Simulation summary

the aqueous cleavage of the Si-O bond of Si(OH)3-OB(OH)3⁻ (a cluster model of borosilicate glass) by H3PO4 with H3O⁺ (3 further explicit waters, etchant at 1 mol/L, its parts already together, associative path) was studied in r²SCAN-D4/SMD//B3LYP-D4 (remark: this method missed its lab check), where its Gibbs energy of the product complex relative to the separated reactants (25 °C) equals -33.3 kJ/mol.

Within PBE0-D3(BJ)/SMD//B3LYP-D4, Si–Ge bond oxidation by peracetic acid in water (SiF3–Ge(SiH3)3 cluster model of SiGe) (3 further explicit waters, etchant at 1 mol/L, multistep oxidation) (remark: this method missed its lab check) is found to have a Gibbs energy of the product complex relative to the separated reactants (25 °C) of -410.9 kJ/mol.

the aqueous-phase hydrolysis of the Si-O linkage by H3O⁺ in the Si(CH3)3-OH cluster representing a low-κ organosilicate dielectric (3 further explicit waters, etchant at 1 mol/L, direct path with no adduct) was studied in DLPNO-CCSD(T)/CBS//B3LYP-D4 plus ωB97M-V/SMD solvation (remark: this method missed its lab check; a structure keeps a stray imaginary mode; probably too high, as the hydronium must stay beside the bond), where its Gibbs energy of the product complex relative to the separated reactants (25 °C) equals 29.1 kJ/mol.

aqueous Sn-O scission with H2O2 as the etching species (no O-O cleavage, Sn(OH)2F-OSn(OH)3 cluster for SnO2) (3 further explicit waters, etchant at 1 mol/L, a path on which the metal first binds the new group) was studied in ωB97M-V/SMD//B3LYP-D4 (remark: this method missed its lab check; includes the metal's uptake of water; the metal may hold too few waters; forms with a further bridge, which can be much lower, were left out), where its Gibbs energy of the product complex relative to the separated reactants (25 °C) equals -64.2 kJ/mol.

Within LC-ωPBE-D3(BJ)/SMD//B3LYP-D4, the reaction of the F⁻ anion with Ge(OGeH3)2(OH)–OGeH3 (model compound for GeO2) that cleaves the Ge–O linkage in water (3 further explicit waters, etchant at 1 mol/L, associative path) (remark: this method missed its lab check) is found to have a Gibbs energy of the product complex relative to the separated reactants (25 °C) of 30.7 kJ/mol.

Within PBE0-D3(BJ)/SMD//B3LYP-D4, the cleavage of the Si–Ge bond by aqueous HF2⁻ in the SiH2(GeH3)-GeH3 cluster model of SiGe (no further explicit waters, etchant at 1 mol/L, associative path) (remark: this method missed its lab check; with so few waters the separated reactants lie too high, so the etchant seems too reactive) is found to have a Gibbs energy of the product complex relative to the separated reactants (25 °C) of -37.5 kJ/mol.

Within r²SCAN-D4/SMD//B3LYP-D4, the aqueous cleavage of the In-P bond of In(OH)2(H2O)-PH2 (a cluster model of InP) by HF (3 further explicit waters, etchant at 1 mol/L, a path on which the metal first binds the new group) (remark: this method missed its lab check; includes the metal's uptake of water; the metal may hold too few waters) is found to have a Gibbs energy of the product complex relative to the separated reactants (25 °C) of -4.9 kJ/mol.

Within r²SCAN-D4/SMD//B3LYP-D4, HF/HCl-mediated aqueous cleavage of the Si-O bond, borosilicate glass cluster model Si(OH)3-OB(OH)2 (3 further explicit waters, etchant at 1 mol/L, its parts already together, associative path) (remark: this method missed its lab check) is found to have a Gibbs energy of the product complex relative to the separated reactants (25 °C) of -4.8 kJ/mol.